Calculated properties

When LiTlBa2Mg4W2O8(PO4)4 (space group C2/m) is calculated with HSE06, the calculated bandgap energy is 3.98 eV.